Simulation summary

[B3LYP-D4/C-PCM] hydrolytic transition state of the Si-Ge bond of cluster Si(GeH3)(OH)2-GeH3 (SiGe model) in water, no further explicit waters, etchant at 1 mol/L, direct path with no adduct; at this point: Si-O forms, Si-Ge breaks and H transfer: interatomic distance r(Si-Ge) for the bond to the departing group = 3.174 Å, imag. freq. (abs. value) = 144 cm⁻¹, length of the forming Si–O bond = 1.810 Å, ∠(incoming group···central atom–leaving group) = 75 °
[B3LYP-D4/C-PCM] TS2 for NH3-assisted Si–Ge hydrolysis of Si(GeH3)2(OH)-GeH3 (SiGe cluster model) in water, 3 further explicit waters, etchant at 1 mol/L, direct path with no adduct; at this point: H transfer: interatomic distance r(Si-Ge) for the bond to the departing group = 4.077 Å, imag. freq. (abs. value) = 1413 cm⁻¹
[B3LYP-D4/C-PCM] the intermediate in the aqueous cleavage of the Si-Ge bond of Si(OH)-Ge at a corner of a ten-atom cage cut from silicon and capped with H, as on a (111) face, with Si elsewhere (a cluster model of SiGe) by water, 3 further explicit waters, in pure water, direct path with no adduct; at this point: with the bond broken and a new group on the center: interatomic distance r(Si-Ge) for the bond to the departing group = 3.231 Å
[B3LYP-D4/C-PCM] the intermediate in the aqueous oxidation of the Si-Ge bond of Si(OH)-Ge at a corner of a ten-atom cage cut from silicon and capped with H, as on a (111) face, with Si elsewhere (a cluster model of SiGe) by HO2⁻, 3 further explicit waters, etchant at 1 mol/L, multistep oxidation; at this point: adduct: interatomic distance r(Si-Ge) for the bond to the departing group = 2.888 Å